Computed values

## triclinic Al2PtCo (space group No. 1)
hybrid DFT (HSE06) results
near-Fermi-level density of states (DOS, window half-width ≈ 0.4 eV): 0.202 states/eV per atom
electron spin polarization in an energy window around EF: -30.03 %
maximum local spin moment: 1.505 μ_B

## PdCu6Al7 (space group P2/m)
vdW-DF results
near-Fermi-level density of states (DOS, window half-width ≈ 0.4 eV): 0.235 states/eV per atom